First-principles data

Crystal	Symmetry	System	Functional	Computed E_LUMO − E_HOMO [eV]	Total spin magnetic moment of the cell [μB]	Maximum atom-resolved spin moment [μB]
ordered CsCl₀.₇₅Br₀.₂₅	Cmmm, #65	S(Cl) (site 2 of 2), substituted fraction x = 1/12	DD-r²SCANH	4.669	1	0.515